With LDA, we obtain for ZrSnSe2Te2 in No. 156 a volume per atom of 26.7 Å3/atom.